compound; symmetry; theory; formation energy [eV per atom]
RuAs4; P2_1/c; r²SCAN; -0.22